- RbKRhF6 (P3m1): r2SCAN highest spin moment in any atom-centred sphere 0.59 Bohr magnetons
- triclinic C18H26N2O20Yb2 (P-1, no. 2): r2SCAN+rVV10 size of the spin moment per ytterbium atom with spin-orbit interaction included 0.88 Bohr magnetons, total spin moment (SOC included) 0.91 μB per formula unit
- monoclinic BaSr2RuO6 (P2_1/c, no. 14): r2SCAN K/G 2.73, longitudinal wave velocity 5.12 km/s, transverse speed of sound 2.54 km/s, average acoustic velocity 2.85 km/s, Debye temp. 340 K, κ_L,min 0.91 W/(m K)
- orthorhombic ZrPd6In5 (Immm, no. 71): r2SCAN indium 5p occupation number per atom 2.2, occupied In 5p band centre relative to E_F -3.72 eV
- monoclinic Sc4Mg5Ag2 (P2/m, no. 10): r2SCAN interband contribution to ε_2 at 0.5 eV 103, interband contribution to ε_2 at 0.75 eV 58, interband contribution to ε_2 at 1 eV 35, interband contribution to ε_2 at 1.25 eV 24, interband contribution to ε_2 at 1.5 eV 18, interband contribution to ε_2 at 2 eV 13
- β-Mg3As2 (P-3m1, no. 164): r2SCAN rate of change of the band gap with pressure -17.3 meV/GPa, calculated derivative of the band gap with respect to ln V 1.01 eV, calculated derivative of the smallest direct gap with respect to ln V -4.88 eV, bulk modulus B 58.2 GPa
- orthorhombic SbTe2 (Cmce, no. 64): r2SCAN+rVV10 lightness in the CIE L*a*b* color space 82, a* value -1, CIELAB b* 2, metric chroma C*_ab 2
- hexagonal KSc2InS4 (P-6m2, no. 187): r2SCAN shifted to the HSE06 gap zero-frequency electronic refractive index 2.62, optical permittivity ε_opt 6.86, index of refraction at 589 nm 2.89, optical birefringence (λ → ∞) 0.011, optical anisotropy Δn (589 nm) 0.033, direct absorption onset at α = 1 μm⁻¹ 2.89 eV
- orthorhombic CeAsSe (Pnma, no. 62): r2SCAN lightness in the CIE L*a*b* color space 70, a* value -4, CIELAB b* 2, metric chroma C*_ab 4
- tetragonal Sc3InAl2 (P4/mmm, no. 123): r2SCAN calculated E_gap 0.00 eV
- orthorhombic La2Pd3Si5 (Ibam, no. 72): r2SCAN interband contribution to ε_2 at 3 eV 14, interband contribution to ε_2 at 5 eV 8.4
- trigonal BaLa2Mn3O9 (P-3c1, no. 165): r2SCAN+U 5d-projected local density of states at the Fermi level per eV per barium atom 0.001, 5d-projected local density of states at the Fermi level per eV per lanthanum atom 0.003, 4f-projected local density of states at the Fermi level per eV per lanthanum atom 0.001, 3d-projected local density of states at the Fermi level per eV per manganese atom 0.16, 2p-projected local density of states at the Fermi level per eV per oxygen atom 0.041
- tetragonal V2NiRu (P4/mmm, no. 123): r2SCAN formation energy from the elements -0.21 eV per atom
- SbTe2Se6 (C2/m): r2SCAN+rVV10 C11 40.9 GPa, C12 22.8 GPa, C13 27.0 GPa, C22 82.7 GPa, C23 20.8 GPa, C33 50.0 GPa
- tetragonal AgMgSe2 (P4/mmm, no. 123): r2SCAN interband contribution to ε_2 at 0.5 eV 25, interband contribution to ε_2 at 0.75 eV 10, interband contribution to ε_2 at 1 eV 4.1, interband contribution to ε_2 at 1.25 eV 1.8, interband contribution to ε_2 at 1.5 eV 1.4, interband contribution to ε_2 at 2 eV 4.6
- K2S3 (Cmc21): r2SCAN+rVV10 shifted to the HSE06 gap refractive index for 589 nm light polarised parallel to the a-axis 2.37, index of refraction along b at a wavelength of 589 nm 1.88, n (E ∥ c, λ = 589 nm) 2.10